Computed values

[r2SCAN] SnTi2N (#194), neutral V_{N} defect: ΔM_tot per vacancy = 0.00 μB
[r2SCAN] GaCd2CuS4 (#31), neutral V_{Cu} defect: ΔM_tot per vacancy = 0.00 μB